DFT results

| Compound | Space group | System | Functional | Remark | Formation energy [eV] |
|---|---|---|---|---|---|
| Ta<sub>3</sub>MoSi<sub>2</sub> | Fmm2 | neutral H interstitial (H<sub>i</sub>), 36-atom cell, from the pure elements | optB88-vdW | doubtful: it includes the strain energy of another functional's geometry | -0.27 |
| Na<sub>2</sub>SrSnI<sub>6</sub> | R3 | neutral Sr-site vacancy (VSr), 40-atom cell, from the pure elements | PET-OMat-S+D3(BJ) (machine-learned potential) | - | 5.84 |
| RbGaSbH | P3m1 | neutral Rb interstitial (Rb<sub>i</sub>), 36-atom cell, from the pure elements | HSE06 hybrid DFT | doubtful: it includes the strain energy of another functional's geometry | 2.59 |
| Ga4P2AsSb | Pm | neutral Ga vacancy (next to 2 As, 1 P and 1 Sb), 32-atom cell, from the pure elements | r2SCAN+SOC | doubtful | 2.49 |
| Zr<sub>2</sub>TiSe<sub>6</sub> | - | neutral Se-site vacancy (VSe) in a sheet, 36-atom cell, from the pure elements | MACE-MPA-0 (machine-learned potential) | - | 1.66 |
| MgCu5 | R32 | neutral N interstitial, 24-atom cell, Mg-rich | N12 | doubtful: it includes the strain energy of another functional's geometry | 1.48 |
| CsTe<sub>2</sub>O<sub>6</sub> | Fd-3m | neutral N interstitial (N<sub>i</sub>), 36-atom cell, from the pure elements | HSE06 hybrid DFT | doubtful: it includes the strain energy of another functional's geometry | 3.07 |
| MgO | Ibam | neutral O vacancy (site 1 of 3), 48-atom cell, Mg-rich | HSE06 hybrid DFT | doubtful: it includes the strain energy of another functional's geometry | 1.08 |
| MgZrPdCu | F-43m | neutral Pd-on-Mg antisite (PdMg), 32-atom cell, from the pure elements | MS1 | doubtful: it includes the strain energy of another functional's geometry | 0.16 |
| Co<sub>5</sub>Pd<sub>3</sub> | I4/mmm | neutral Co-on-Pd antisite (CoPd) (next to 10 Co and 2 Pd), 32-atom cell, Pd-rich | r2SCAN meta-GGA | - | 0.00 |
| Co3Ni4Al7 | Pm | neutral Co-on-Ni antisite (site 1 of 4), 28-atom cell, from the pure elements | DFT-LDA | doubtful: it includes the strain energy of another functional's geometry | 0.15 |
| Ti<sub>3</sub>PtC<sub>2</sub> | P6<sub>3</sub>/mmc | neutral C-site vacancy (VC), 48-atom cell, from the pure elements | DFT (PBEsol) | - | 2.03 |
| ordered Mg<sub>0.5</sub>Cd<sub>0.5</sub>Te | C2/m | neutral Cd-on-Te antisite (CdTe) (next to 4 Cd and 2 Mg), 48-atom cell, from the pure elements | PET-OMat-S (machine-learned potential) | - | 1.04 |
| TiRhCu | I4mm | neutral O interstitial, 27-atom cell, from the pure elements | r2SCAN meta-GGA | - | -1.51 |
| Ba<sub>4</sub>GeTeI<sub>2</sub> | P2/m | neutral Ge-on-Te antisite (GeTe), 32-atom cell, from the pure elements | DFT (PBEsol) | - | 3.14 |
| Al<sub>2</sub>O<sub>3</sub> | Cm | neutral Al-site vacancy (VAl), 30-atom cell, O-rich | DFT (PBEsol) | - | 5.59 |